Calculations on AgCuCdSnS4 in I-4 with DFT (r2SCAN) yield an electron band mass of 0.09 m_e.

With DFT (PBEsol), we obtain for Ca3AlGaAs4 in C2 an electron band mass of 0.38 m_e.

With DFT (PBEsol), we obtain for Sn2AsPS6 in No. 146 an electron band mass of 0.42 m_e.

Calculations on Ra4BiP3H4 in R3m with r²SCAN+rVV10 yield an electron band mass of 0.49 m_e.

With PBEsol+D3, we obtain for Al3P2As in No. 156 an electron band mass of 0.31 m_e.

With DFT (r2SCAN), we obtain for BaSr5S2Se4 in No. 8 (remark: doubtful) an electron band mass of 0.41 m_e.

With GAM, we obtain for NaAg2Cl3 in Immm an electron band mass of 0.38 m_e.

Calculations on Ba2MgS2BrCl in No. 107 with DFT (PBEsol) yield an electron band mass of 0.79 m_e.

Calculations on Mg2SnSiP4 in I-4 with DFT (r2SCAN) (remark: doubtful) yield an electron band mass of 0.48 m_e.

Calculations on NaInBr4 in No. 82 with DFT (PBEsol) yield an electron band mass of 0.61 m_e.

With DFT-LDA, we obtain for CsRb3S2 in No. 115 an electron band mass of 0.32 m_e.

Calculations on Ag2SiTe3 in No. 36 with DFT (r2SCAN) yield an electron band mass of 0.13 m_e.

Calculations on Al3NPAs in No. 44 with DFT (r2SCAN) yield an electron band mass of 0.22 m_e.

Calculations on FrCuO2 in Cmcm with mTASK (remark: doubtful) yield an electron band mass of 1.75 m_e.

With DFT (r2SCAN), we obtain for ScY2LuO6 in No. 156 an electron band mass of 1.25 m_e.

With hybrid DFT (HSE06), we obtain for RbSr2O6At in R-3 an electron band mass of 0.66 m_e.